{"formula": "orthorhombic AgMg₂InS₄", "sg": "Pmn2₁, #31", "case": "temperature: 300, bands: hse06, carriers: holes, doping: 19", "xc": "perturbation theory (r2SCAN)", "AMSET input high-frequency relative permittivity": 4.8}